Simulation summary

Calculations on the (010) face of monoclinic Cd2S2TeZn (space group Cm, no. 8) (t_film = 6.2 Å) with HSE yield a surface energy γ of 0.32 J/m2.